Computed values

We ran r²SCAN with spin–orbit coupling on electron carriers in Ba2CuO4Sc [P4/mmm, #123] and found that its highest power factor over relaxation time (300 K) is 11 ×10¹⁰ W/(m K² s), its highest power factor over relaxation time (600 K) is 28 ×10¹⁰ W/(m K² s) and its highest power factor over relaxation time (900 K) is 42 ×10¹⁰ W/(m K² s). We ran HSE06 with spin–orbit coupling on holes in SiO2 [I-42d] and found that its Seebeck coefficient at 900 K (doping 1e+18 per cm³) is 893 μV/K, its Seebeck coefficient at 900 K (doping 1e+19 per cm³) is 695 μV/K, its Seebeck coefficient at 900 K (doping 1e+20 per cm³) is 497 μV/K and its Seebeck coefficient at 900 K (doping 1e+21 per cm³) is 301 μV/K. We ran DFT-r2SCAN on BMg2N3Zn [P63/mmc, #194] (at T = 300 K) and found that its median speed (heat carriers along the worst direction) is 2.7 km/s and its median lifetime (heat carriers along the worst direction) is 26 ps. When valence-band holes in CuGeHo [P63/mmc, #194] is calculated with DFT-HSE06, the Seebeck coefficient at 300 K (doping 1e+18 per cm³) is -12 μV/K, the Seebeck coefficient at 300 K (doping 1e+19 per cm³) is -12 μV/K, the Seebeck coefficient at 300 K (doping 1e+20 per cm³) is -12 μV/K and the Seebeck coefficient at 300 K (doping 1e+21 per cm³) is -8 μV/K. We ran DFT-r2SCAN on Ruddlesden-Popper Ba2O4Sn and found that its mean phonon frequency (Ba) is 107 cm-1, its mean phonon frequency (Sn) is 217 cm-1 and its mean phonon frequency (O) is 355 cm-1. When CaCuCrS3 [P21/m] is calculated with r²SCAN and HSE06, the electronic permittivity is 7.24, the ionic permittivity is 7.50, the refractive index is 2.69, the birefringence is 0.361, the reflectance below the gap is 0.210 and the electronic polarisability is 17.3 Å³ per formula unit. We ran HSE06 with spin–orbit coupling on holes in R-Nb2O5 [C2/m] and found that its Seebeck coefficient at 300 K (doping 1e+18 per cm³) is 669 μV/K, its Seebeck coefficient at 300 K (doping 1e+19 per cm³) is 471 μV/K, its Seebeck coefficient at 300 K (doping 1e+20 per cm³) is 276 μV/K and its Seebeck coefficient at 300 K (doping 1e+21 per cm³) is 113 μV/K. We ran DFT-r2SCAN on La4VOSe6 [P63mc] (at 600 K) and found that its lattice thermal conductivity within one 100 nm grain (a) is 0.46 W/(m K), its lattice thermal conductivity within one 100 nm grain (b) is 0.46 W/(m K) and its lattice thermal conductivity within one 100 nm grain (c) is 0.56 W/(m K). When valence-band holes in Cd2SSe2Zn [Cmc21, #36] is calculated with r²SCAN with spin–orbit coupling, the highest power factor over relaxation time (with a coefficient of at least 100 microvolt per K, 600 K) is 19 ×10¹⁰ W/(m K² s). We ran r²SCAN+rVV10 and r²SCAN on MoO2Br2 [Cc] and found that its mean longitudinal polar phonon is 64 meV. We ran r²SCAN+rVV10 on Ca2LaInTe4 [P2/m] (at 300 K) and found that its lattice thermal conductivity within one 100 nm grain (a) is 2.0 W/(m K), its lattice thermal conductivity within one 100 nm grain (b) is 2.2 W/(m K) and its lattice thermal conductivity within one 100 nm grain (c) is 2.0 W/(m K). We ran r²SCAN with spin–orbit coupling on valence-band holes in B4 MgSe and found that its highest power factor over relaxation time (300 K) is 7.8 ×10¹⁰ W/(m K² s), its highest power factor over relaxation time (600 K) is 23 ×10¹⁰ W/(m K² s) and its highest power factor over relaxation time (900 K) is 44 ×10¹⁰ W/(m K² s). When Ni3O6Pd [R3, #146] is calculated with r²SCAN+U, the vibrational free energy (50 K) is 73 meV/atom, the vibrational free energy (100 K) is 73 meV/atom, the vibrational free energy (200 K) is 67 meV/atom, the vibrational free energy (298 K) is 54 meV/atom, the vibrational free energy (600 K) is -19 meV/atom and the vibrational free energy (1000 K) is -171 meV/atom. We ran DFT-r2SCAN on BaPt2S4 [P21/m, #11] (at T = 600 K) and found that its median speed (heat carriers along the best direction) is 1.5 km/s and its median lifetime (heat carriers along the best direction) is 4.0 ps. When electron carriers in BiF5Zn [C2/c, #15] is calculated with HSE06 with spin–orbit coupling, the Seebeck coefficient at 900 K (doping 1e+18 per cm³) is -717 μV/K, the Seebeck coefficient at 900 K (doping 1e+19 per cm³) is -518 μV/K, the Seebeck coefficient at 900 K (doping 1e+20 per cm³) is -321 μV/K and the Seebeck coefficient at 900 K (doping 1e+21 per cm³) is -132 μV/K. When B36CCa2Si9 [Cm, #8] (at T = 600 K) is calculated with DFT-r2SCAN, the frequency below which heat is carried (50%) is 105 cm-1 and the frequency below which heat is carried (90%) is 180 cm-1. We ran r²SCAN with spin–orbit coupling on electron carriers in MgNaSb [P4/nmm, #129] and found that its Seebeck coefficient at 600 K (doping 1e+18 per cm³) is -598 μV/K, its Seebeck coefficient at 600 K (doping 1e+19 per cm³) is -401 μV/K, its Seebeck coefficient at 600 K (doping 1e+20 per cm³) is -212 μV/K and its Seebeck coefficient at 600 K (doping 1e+21 per cm³) is -73 μV/K. When X2-Y2SiO5 [C2/c] is calculated with DFT-r2SCAN, the mean linear thermal expansion (200 K) is 4.3 ppm/K, the mean linear thermal expansion (300 K) is 5.5 ppm/K, the mean linear thermal expansion (400 K) is 6.1 ppm/K, the mean linear thermal expansion (500 K) is 6.5 ppm/K, the mean linear thermal expansion (700 K) is 6.9 ppm/K and the mean linear thermal expansion (1000 K) is 7.2 ppm/K. In experiments on it, the linear thermal expansion coefficient is 8 10⁻⁶/K (approximate value). We ran HSE06 with spin–orbit coupling on valence-band holes in FInO [Fddd, #70] and found that its Seebeck coefficient at 900 K (doping 1e+18 per cm³) is 761 μV/K, its Seebeck coefficient at 900 K (doping 1e+19 per cm³) is 563 μV/K, its Seebeck coefficient at 900 K (doping 1e+20 per cm³) is 370 μV/K and its Seebeck coefficient at 900 K (doping 1e+21 per cm³) is 198 μV/K. When In4MnS8Zn [Cm, #8] (at T = 300 K) is calculated with r²SCAN+rVV10, the frequency below which heat is carried in 100 nm grains (50%) is 54 cm-1 and the frequency below which heat is carried in 100 nm grains (90%) is 96 cm-1. We ran HSE06 with spin–orbit coupling on electrons in Ca3AsBr3 [Pm-3m] and found that its Seebeck coefficient at 300 K (doping 1e+18 per cm³) is -512 μV/K, its Seebeck coefficient at 300 K (doping 1e+19 per cm³) is -316 μV/K, its Seebeck coefficient at 300 K (doping 1e+20 per cm³) is -138 μV/K and its Seebeck coefficient at 300 K (doping 1e+21 per cm³) is -39 μV/K. When green phase BaCuHo2O5 is calculated with DFT-r2SCAN, the isochoric specific heat at 298 K is 0.308 J/(g K). When ordered In0.5Al0.5N [Pna21, #33] is calculated with DFT-r2SCAN, the refractive indices for light polarised (along a) is 2.307, the refractive indices for light polarised (along b) is 2.347 and the refractive indices for light polarised (along c) is 2.374. When NdHo3S6 [P21/m] (at 300 K) is calculated with DFT-r2SCAN, the frequency below which heat is carried (50%) is 43 cm-1 and the frequency below which heat is carried (90%) is 101 cm-1. We ran DFT-r2SCAN on HfMg2O4 [Fd-3m, #227] and found that its mean on site force constant (Mg) is 171 N/m, its mean on site force constant (Hf) is 543 N/m and its mean on site force constant (O) is 221 N/m. When Ba4O12Ru3Yb [Cm, #8] (at T = 600 K) is calculated with DFT-r2SCAN, the lattice thermal conductivity is 1.2 W/(m K), the isotopically pure lattice thermal conductivity is 1.2 W/(m K), the lattice thermal conductivity in 100 nm grains is 1.1 W/(m K), the lattice thermal diffusivity is 0.45 mm²/s, the isochoric heat capacity is 2.72 MJ/(m³ K) and the heat capacity weighted anharmonic linewidth percent of frequency is 5.2. When AgCF3O3S [R-3, #148] is calculated with r²SCAN+rVV10 (remark: without LO-TO splitting), the highest zone-center phonon is 1195 cm⁻¹. We ran r²SCAN+rVV10 and r²SCAN on NH4BeF3 [P21/c] and found that its electron Frohlich coupling is 4.76, its electron polaron binding is 267 meV, its electron polaron mass is 2.1 m_e and its mean longitudinal polar phonon is 52 meV. We ran r²SCAN with spin–orbit coupling on electron carriers in ClCs3O [Pnma, #62] and found that its Seebeck coefficient at 600 K (doping 1e+18 per cm³) is -466 μV/K, its Seebeck coefficient at 600 K (doping 1e+19 per cm³) is -272 μV/K and its Seebeck coefficient at 600 K (doping 1e+20 per cm³) is -114 μV/K. We ran r²SCAN+rVV10 on Cu2SiTe3 [Cc, #9] and found that its highest phonon frequency is 375 cm-1, its highest longitudinal phonon frequency at gamma is 366 cm-1, its mean phonon frequency is 154 cm-1, its Debye temperature of the mean phonon frequency is 295 K, its widest phonon gap is 79 cm-1 and its zero point energy is 28.6 meV/atom. When holes in SrYGa3O7 [Cmm2] is calculated with r²SCAN with spin–orbit coupling, the Seebeck coefficient at 900 K (doping 1e+18 per cm³) is 830 μV/K, the Seebeck coefficient at 900 K (doping 1e+19 per cm³) is 631 μV/K, the Seebeck coefficient at 900 K (doping 1e+20 per cm³) is 433 μV/K and the Seebeck coefficient at 900 K (doping 1e+21 per cm³) is 235 μV/K. When electron carriers in GeO3Ti [I4/m, #87] is calculated with r²SCAN+U with spin–orbit coupling, the highest power factor over relaxation time (300 K) is 5.6 ×10¹⁰ W/(m K² s), the highest power factor over relaxation time (600 K) is 12 ×10¹⁰ W/(m K² s) and the highest power factor over relaxation time (900 K) is 16 ×10¹⁰ W/(m K² s).